First-principles data

According to RPBE//rev-vdW-DF2, cyclo[CH<sub>2</sub>CH<sub>2</sub>CHCHCH]* → CpH* + H* on Ir(211) (remark: not checked against measurements) has a reaction energy for separately adsorbed reactants and products of -0.69 eV.
According to PBE0-D3(BJ)//ωB97X-D3(BJ), electron-attachment-induced OAc loss from gas-phase TaCl<sub>4</sub>(OAc) giving TaCl<sub>4</sub>⁻ (remark: not checked against measurements; a ground state's spin is unsure) has a thermodynamic threshold (T = 0 K) of 2.34 eV.
According to scalar-relativistic LDA, an isolated pair of neutral Cs and Hf atoms (lowest electronic state found, relative to the separate atoms) (remark: not checked against measurements; lacks spin-orbit coupling, which matters here) has a pair potential V(r) at r = 1.2 Å of 134.0 eV, a pair potential V(r) at r = 1.3 Å of 91.42 eV, a pair potential V(r) at r = 1.4 Å of 62.37 eV, a pair potential V(r) at r = 1.5 Å of 42.51 eV, a pair potential V(r) at r = 1.6 Å of 29.11 eV and a pair potential V(r) at r = 1.8 Å of 13.30 eV.
According to ωB97M-V//r2SCAN+rVV10, trimethoxy(propyl)silane adsorbed on AlN(0001), with NH2 on three in four of the top Al atoms and NH3 on the rest (1.00 nm² cell) (remark: not checked against measurements; the polar slab has an unscreened field) has an adsorption energy of the intact molecule, negative when bound of -0.91 eV.
At the one-shot HSE06 on r2SCAN+rVV10 orbitals and geometries level, a vacuum-separated ZrO<sub>2</sub> (101) slab containing 5 cation planes and constructed from the tetragonal structure (space group P42/nmc) (top and bottom surfaces each with 5 H<sub>2</sub>O added per 45 Å², Miller indices of the 3.6 × 3.6 × 5.2 Å cell) (remark: not checked against measurements; some molecules are loosely bound and turn easily; sensitive to the arrangement of H; the k-mesh can miss a band edge) shows a bulk-referenced EA on the higher-vacuum-level side of the slab of 1.51 eV and an EA (bulk band edge, lower-vacuum-level surface) of 0.30 eV.
At the ωB97M-V//ωB97X-D3(BJ) level, the AsO<sub>2</sub> + F⁻ channel of DEA to gaseous AsO<sub>2</sub>F (remark: not checked against measurements) shows a thermodynamic threshold (T = 0 K) of 0.48 eV.
At the ωB97X-D3(BJ) level, gaseous Co(CO)(NO)(PH3)⁺ (doublet, cation of: carbonyl(nitrosyl)(phosphine)cobalt) shows a Hirshfeld partial charge on cobalt of 0.26 e, a sum of Hirshfeld atomic charges over the CO ligand of 0.18 e, a Hirshfeld charge on the nitrosyl ligand of 0.18 e, a q<sub>Hirshfeld</sub>(PH3) of 0.38 e, a Hirshfeld spin density on Co of 1.78 and a carbonyl ligand Hirshfeld spin population of 0.00.
At the scalar-relativistic PBE0 level, the S–Os pair (neutral atoms, isolated) (lowest-energy electronic solution found, vs. two non-interacting atoms) (remark: not checked against measurements; lacks spin-orbit coupling, which matters here) shows a pair potential V(r) at r = 1 Å of 124.0 eV, a pair potential V(r) at r = 1.1 Å of 76.24 eV, a pair potential V(r) at r = 1.2 Å of 45.66 eV, a pair potential V(r) at r = 1.3 Å of 26.40 eV, a pair potential V(r) at r = 1.4 Å of 14.20 eV and a pair potential V(r) at r = 1.5 Å of 6.499 eV.